{"compound": "Ba-Ca-Zn compound BaCa₂Zn₂", "space_group": "Cmmm", "method": "r2SCAN meta-GGA", "ΔH_f [eV/atom]": -0.18}